- Zn at the Σ9 symmetric tilt grain boundary with [1-10] tilt axis and (114) habit plane in fcc Cu, one impurity atom per 1.08 nm²: RPBE (remark: the same calculation in r2SCAN missed its lab check) E_seg,min (from a bulk Cu substitutional site, negative if bound) -0.08 eV
- β-phase Si3N4(0001) at coverages of 6.0 NH2 nm⁻² and 6.0 NH nm⁻², reaction N-H* + InCl3 → N-InCl2* + HCl (first ligand exchange), simulation cell of area 1.50 nm²: r²SCAN+rVV10 (remark: this method missed its lab check on barriers) activation energy from the adsorbed state 0.80 eV, TS energy relative to isolated reactants -1.23 eV, reverse activation energy from an intermediate 0.33 eV, overall barrier height including desorption, max(Ej − Ei) over all states i and later states j 1.85 eV
- W(110)/m-HfO2(010)/W(110) stack with 5.6 extra O atoms per nm², O atom (bonded to 2 W at 2.08 to 2.23 Å, 1 Hf at 2.17 Å and 1 La at 2.79 Å; bonded to the added La; 1.7 Å into the monoclinic HfO2(010) from the electrode's outer plane) at La on Hf's site (2.7 Å into the monoclinic HfO2(010) from the electrode's outer plane) in a stack: PBEsol ΔSCF on r²SCAN geometries (remark: atoms' shifts narrowly missed their lab check; one small model of the interface; includes a wider rearrangement of the stack; atoms move off their sites; the oxide's binding energies are probably too high) O 1s BE (vs. EF, calibrated to one measured line) 530.56 eV
- amorphous InGaO_x (In/Ga = 1/2), O atom (bonded to 2 In and 1 Ga at 1.84 to 2.09 Å), quenched sample no. 3, free of defects: r²SCAN with semicore states (remark: such values missed their lab check; a learned potential made the glass) C_Q(¹⁷O) 4.95 MHz
- gas-phase ligand exchange between ReCl5 and SiH2Cl2 to form ReHCl4 and SiHCl3: ωB97X-D3(BJ) length of the newly formed Re–H bond in the first product 1.63 Å, first-product Mayer bond order for the newly created Re–H bond 0.94, Hirshfeld charge of Re in the first product 0.43 e, interatomic distance R(Si-Cl) of the newly created bond in the second product 2.03 Å, Mayer bond order of the new Si-Cl bond in the second product 1.22, Hirshfeld (stockholder) charge on the second product's Si atom 0.35 e
- Al adsorbed on free-standing monolayer 1T-SnS2: HSE06 (remark: the adatom has sunk in, nearly as a split interstitial; the defect holds the carrier little better than the perfect sheet does; a charge is only barely stable; such values missed their lab check) (+2/+1) defect level above the top of the valence band 0.17 eV, (+2/+1) defect level below the bottom of the conduction band 2.35 eV, absolute (+2/+1) transition level (vacuum level = 0) -7.27 eV
- alpha-quartz silicon(IV) oxide (P3_221, No. 154), (F_{i}–Hf_{Si}) defect complex, spin-polarized, total moment 1 μB at charge state 0 and 0 μB at charge state -1, not the lowest-energy structure but a metastable one at charge state 0: r2SCAN (remark: such energies were too low in their lab check) vertical optical emission energy, conduction band to defect, charge 0 before capture 3.57 eV, Franck-Condon photoionization energy for hole release from charge 0 3.04 eV
- monoclinic P21/c HfO2 with 6.25% cation-site Ca doping and 3.12% of O sites vacant for charge compensation, εxx = εyy = +2% referred to the polar phase's (111) plane, this phase's own lowest-energy orientation, one SQS realization, Hf30Ca2O62: r²SCAN+rVV10 (remark: not checked against measurements) energy difference from the polar Pca2_1 film, E − E_film(Pca2_1) 4.3 meV per formula unit
- second intermediate in the aqueous cleavage of the Zn-O bond of Zn(OH)(H2O)2-OSn(OH)3 (a cluster model of an oxide of In, Ga, Zn or Sn, such as IGZO or ITO) by HF2⁻, 3 further explicit waters, etchant at 1 mol/L, a path on which the metal first binds the new group; at this point: with the bond whole and a new group other than water on the metal: ωB97M-V/SMD//B3LYP-D4 WBI(Zn–O_leaving) 0.14
- amorphous GaZnO_x (Ga/Zn = 1/2), O atom (bonded to 1 Ga and 3 Zn at 1.88 to 2.07 Å), quenched sample no. 7, free of defects: LAK on r²SCAN geometries (remark: such values missed their lab check; a learned potential made the glass) C_Q(¹⁷O) -2.42 MHz
- aluminium nitride, (Ca_{Al}–C_{N}) defect complex, charge -1, spin 1/2, about C3v symmetry, nucleus: N with 4 Al at 1.87 to 1.90 Å, 2.86 Å from the atom with the most spin, mean of 3 alike: HSE06 smallest-magnitude principal value of the ¹⁴N hyperfine tensor 6.18 MHz, intermediate-magnitude principal value of the ¹⁴N hyperfine tensor 6.25 MHz, largest-magnitude principal value of the ¹⁴N hyperfine tensor 13.2 MHz, part of the ¹⁴N hyperfine constant a_iso due to core-electron spin polarization -2.10 MHz
- beta-gallium sesquioxide, (Li_{i}–Fe_{Ga}) defect complex, charge +1, spin 5/2, on the Ga site with 6 O at a mean 2.00 Å, about C1 symmetry, nucleus: O with 3 Ga at 1.86 to 2.11 Å and 1 Fe at 2.05 Å, 2.05 Å from the atom with the most spin: HSE06 l = 1 component of the spin population in the atom's PAW sphere 0.070 electrons